{"formula": "the gas-phase reaction HfCl4(OMe2) → HfCl4 + Me2O", "xc": "a collision-limit estimate on ωB97M-V//PBE0-D3(BJ)", "remark": "not checked against measurements", "log10 of an upper bound on the high-pressure rate constant in s⁻¹ (200 °C)": 9.5, "log10 of an upper bound on the high-pressure rate constant in s⁻¹ (300 °C)": 10.9, "log10 of an upper bound on the high-pressure rate constant in s⁻¹ (400 °C)": 11.8}
{"formula": "gas-phase reaction SnH3(SMe) → SnH3 + SMe", "xc": "a collision-limit estimate on r2SCAN-D4//PBE0-D3(BJ)", "remark": "not checked against measurements", "log10 of an upper bound on the high-pressure rate constant in s⁻¹ (200 °C)": -12.1, "log10 of an upper bound on the high-pressure rate constant in s⁻¹ (300 °C)": -7.0, "log10 of an upper bound on the high-pressure rate constant in s⁻¹ (400 °C)": -3.3}
{"formula": "the gas-phase reaction Pb(OH)4 → Pb(OH)3 + OH", "xc": "a collision-limit estimate on PBE0-D3(BJ)", "remark": "not checked against measurements", "log10 of an upper bound on the high-pressure rate constant in s⁻¹ (200 °C)": -7.2, "log10 of an upper bound on the high-pressure rate constant in s⁻¹ (300 °C)": -2.8, "log10 of an upper bound on the high-pressure rate constant in s⁻¹ (400 °C)": 0.3}
{"formula": "gas-phase reaction InMe2Br → InMe2 + Br", "xc": "a collision-limit estimate on CCSD(T)//PBE0-D3(BJ)", "remark": "not checked against measurements", "log10 of an upper bound on the high-pressure rate constant in s⁻¹ (200 °C)": -23.9, "log10 of an upper bound on the high-pressure rate constant in s⁻¹ (300 °C)": -16.8, "log10 of an upper bound on the high-pressure rate constant in s⁻¹ (400 °C)": -11.8}